Calculated properties

Ba2AuSb [P4/mmm] was studied in PET-OMat-S (machine-learned potential), where its c$_{44}$ equals 13.47 GPa, its Poisson's ratio (Hill) equals 0.295, its isotropic aggregate V$_{P}$ equals 2.666 km/s, its transverse elastic wave velocity in the polycrystal equals 1.437 km/s and its Θ$_{D}$ (elastic) equals 144.2 K. Mg3Sc4Hf [P4/mmm] was studied in PET-OMat-S (machine-learned potential), where its c$_{44}$ equals 47.38 GPa, its Poisson's ratio (Hill) equals 0.267, its isotropic aggregate V$_{P}$ equals 4.886 km/s, its transverse elastic wave velocity in the polycrystal equals 2.755 km/s and its Θ$_{D}$ (elastic) equals 318.4 K. Within SevenNet-0 (machine-learned potential), Au$_{5}$In [P$\bar{6}$2m] (remark: doubtful: it relaxed to a cell whose proportions differ from the given one's by over 8%) is found to have a c$_{44}$ of 5.21 GPa, a Poisson's ratio (Hill) of 0.463, an isotropic aggregate V$_{P}$ of 2.802 km/s, a transverse elastic wave velocity in the polycrystal of 0.736 km/s and a Θ$_{D}$ (elastic) of 93.95 K. MgLaGa$_{2}$ [P4/mmm] was studied in MACE-MPA-0 (machine-learned potential), where its c$_{44}$ equals 38.67 GPa, its Poisson's ratio (Hill) equals 0.244, its isotropic aggregate V$_{P}$ equals 4.157 km/s, its transverse elastic wave velocity in the polycrystal equals 2.420 km/s and its Θ$_{D}$ (elastic) equals 278.0 K. Within GGA-PBEsol, CdHg3S3Se [R3m] is found to have a c$_{44}$ of 13.47 GPa, a Poisson's ratio (Hill) of 0.377, an isotropic aggregate V$_{P}$ of 3.328 km/s, a transverse elastic wave velocity in the polycrystal of 1.478 km/s and a Θ$_{D}$ (elastic) of 167.6 K. LiBaAlSb$_{2}$ [I$\bar{4}$m2] was studied in PET-OMat-S (machine-learned potential), where its c$_{44}$ equals 13.40 GPa, its Poisson's ratio (Hill) equals 0.291, its isotropic aggregate V$_{P}$ equals 3.485 km/s, its transverse elastic wave velocity in the polycrystal equals 1.891 km/s and its Θ$_{D}$ (elastic) equals 205.6 K. Within MACE-MPA-0 (machine-learned potential), In2Al3P5 [R-3m] is found to have a c$_{44}$ of 49.83 GPa, a Poisson's ratio (Hill) of 0.297, an isotropic aggregate V$_{P}$ of 6.141 km/s, a transverse elastic wave velocity in the polycrystal of 3.300 km/s and a Θ$_{D}$ (elastic) of 417.8 K. Cd4SSeTe2 [R3m] was studied in PET-MAD-S 1.6 (machine-learned potential), where its c$_{44}$ equals 12.89 GPa, its Poisson's ratio (Hill) equals 0.349, its isotropic aggregate V$_{P}$ equals 3.407 km/s, its transverse elastic wave velocity in the polycrystal equals 1.641 km/s and its Θ$_{D}$ (elastic) equals 174.9 K. BiSbSSe$_{2}$ [P3m1] was studied in PET-OMAD-S+D3(BJ) (machine-learned potential), where its c$_{44}$ equals 18.53 GPa and its Poisson's ratio (Hill) equals 0.321. B$_{2}$AlP$_{2}$As [I$\bar{4}$m2] was studied in PET-OMat-S (machine-learned potential), where its c$_{44}$ equals 96.28 GPa, its Poisson's ratio (Hill) equals 0.217, its Vickers hardness predicted by an empirical model equals 12.36 GPa, its isotropic aggregate V$_{P}$ equals 8.221 km/s, its transverse elastic wave velocity in the polycrystal equals 4.942 km/s and its Θ$_{D}$ (elastic) equals 655.3 K. Within PET-OMat-S (machine-learned potential), NaTlBa$_{2}$Br$_{6}$ [R3] is found to have a c$_{44}$ of 5.87 GPa, a Poisson's ratio (Hill) of 0.362, an isotropic aggregate V$_{P}$ of 2.299 km/s, a transverse elastic wave velocity in the polycrystal of 1.068 km/s and a Θ$_{D}$ (elastic) of 103.3 K. NbSi$_{3}$C$_{4}$ [P3m1] was studied in MACE-MPA-0 (machine-learned potential), where its c$_{44}$ equals 71.80 GPa, its Poisson's ratio (Hill) equals 0.271, its isotropic aggregate V$_{P}$ equals 8.525 km/s, its transverse elastic wave velocity in the polycrystal equals 4.780 km/s and its Θ$_{D}$ (elastic) equals 700.9 K. Within PET-OMAD-S (machine-learned potential), NbAl [P63/mmc] is found to have a c$_{44}$ of 83.99 GPa, a Poisson's ratio (Hill) of 0.347, an isotropic aggregate V$_{P}$ of 5.821 km/s, a transverse elastic wave velocity in the polycrystal of 2.820 km/s and a Θ$_{D}$ (elastic) of 368.5 K. Hf4AsSnN2 [P-6m2] was studied in PET-OMat-S (machine-learned potential), where its c$_{44}$ equals 108.1 GPa, its Poisson's ratio (Hill) equals 0.280, its isotropic aggregate V$_{P}$ equals 4.753 km/s, its transverse elastic wave velocity in the polycrystal equals 2.626 km/s and its Θ$_{D}$ (elastic) equals 344.6 K. CsKTl2Pb2 [P4mm] was studied in HISS, where its c$_{44}$ equals 5.27 GPa, its Poisson's ratio (Hill) equals 0.261, its isotropic aggregate V$_{P}$ equals 1.865 km/s, its transverse elastic wave velocity in the polycrystal equals 1.060 km/s and its Θ$_{D}$ (elastic) equals 102.8 K. Within EAM (force field), PtAgCu$_{6}$ [P4/mmm] is found to have a c$_{44}$ of 48.91 GPa, a Poisson's ratio (Hill) of 0.358, an isotropic aggregate V$_{P}$ of 3.489 km/s, a transverse elastic wave velocity in the polycrystal of 1.642 km/s and a Θ$_{D}$ (elastic) of 235.5 K.